DFT results

r2SCAN meta-GGA gives Rb2KAsCl5F (I4mm) (remark: doubtful: the cell and its end members may not have kept one structure) a mixing energy relative to Rb2KAsF6 and Rb2KAsCl6 in the Fm-3m structure of -6.098 meV/atom.